DFT results

With GGA-PBEsol, we obtain for N substituting for O (site 1 of 3) in HfGe3O8 (space group Cmmm) (12.5% N) a calculated widest gap near the Fermi level of 0.981 eV and a calculated gap between filled and empty levels of 0.981 eV.